At the DFT-HSE06 level, monoclinic PbTi₄O₉ (C2) shows a first-shell ⟨d⟩ at the Ti site of 1.877 Å.